Simulation summary

Task: estimate the r²SCAN with HSE06 band edges result for Al replacing Zr (Al_Zr) in bismuth zinc zirconium oxide (Bi₂ZnZrO₆) (space group #146) (at the allowed chemical potentials that minimize its formation energy).
Answer: formation energy for EF in the middle of the band gap -0.07 eV

Task: estimate the r²SCAN with HSE06 band edges result for Sr replacing Ag (Sr_Ag) in Ag₄P₂S₇ (space group #15) (Wyckoff position 8f (0.04, 0.22, 0.05), at the chemical potential limit most favorable to the defect).
Answer: formation energy for EF in the middle of the band gap 1.66 eV